Calculated properties

According to non-SCC DFTB (tight binding), moissanite-6H (carborundum) (P63mc (form 2) before relaxation) has an energy relative to the R3m structure of -0.49 meV/atom.
According to PBEsol, hexagonal cobalt rhodium arsenide (CoRhAs) in P-62m (external pressure of 4 GPa) has a density of states within about 0.2 eV of the Fermi level of 1.184 states/eV per atom, a spin polarisation near the Fermi level of -85.73 % and a largest spin moment on one atom of 1.076 μB.
At the rev-vdW-DF2 level, hexagonal ordered W0.75Mo0.25Se2 in P-6m2 shows a lattice constant a of 3.302 Å, a lattice constant c of 26.21 Å, a density of 8.584 g/cm³ and a mean distance to the nearest neighbour of 2.542 Å.
According to GFN1-xTB (tight binding), monoclinic GaAl2As2P in Cm (ε_[100] = +3.6%, uniaxial) has a volume of 22.5 Å³ per atom.